Computed values

compound, space group, system, method, result
trigonal Cu2BaGeS4, P3121, under an applied pressure of 2 GPa, r2SCAN meta-GGA, volume change -2.879 %
tetragonal LiNa2SbS4, P-42m, -, DFT (PBEsol), enthalpy of formation -0.75 eV/atom